Calculated properties

strontium calcium titanium oxide (Sr$_{2}$CaTi$_{2}$O$_{7}$) (space group I4mm), uniaxial strain ∥ [001]: +1.5%
functional: rigid-ion Morse (force field)
E(ε) − E(0): 1.340 meV/atom
uniaxial stress (+ tensile, − compressive): 2.228 GPa

Sn5Ge11 (space group Pmm2), -1.5% biaxial strain in the (010) plane
functional: MACE-MPA-0 (machine-learned potential)
E(ε) − E(0): 3.838 meV/atom
mean in-plane normal stress in the tension-positive convention: -1.558 GPa